First-principles data

Formula, Space group, Functional, Remark, Result
ScGaGeSiO7, P1, DFT-PBEsol, doubtful, directionally averaged hole effective mass (harmonic mean) 2.952 m0
SnPtS2Se2, C2/m, r2SCAN+rVV10+SOC, -, directionally averaged hole effective mass (harmonic mean) 0.372 m0
YLuAl2O6, R32, SCAN, -, directionally averaged hole effective mass (harmonic mean) 0.901 m0
Ga3Al5Sb7As, P1, TPSS, -, directionally averaged hole effective mass (harmonic mean) 0.116 m0
Al5GaN6, P31m, DFT-r2SCAN, -, directionally averaged hole effective mass (harmonic mean) 0.704 m0
Sc3In2N5, I4/mmm, DFT-PBEsol, -, directionally averaged hole effective mass (harmonic mean) 0.527 m0; VRH shear modulus G 127.2 GPa; Young's modulus E in the Hill approximation 314.0 GPa; single-crystal elastic constant C11 391.6 GPa; single-crystal elastic constant C12 84.48 GPa
Cs4CdPb3Br12, Im-3m, DFT-r2SCAN, doubtful, directionally averaged hole effective mass (harmonic mean) 0.306 m0
TeSe8, P1, DFT-PBE, doubtful, directionally averaged hole effective mass (harmonic mean) 0.399 m0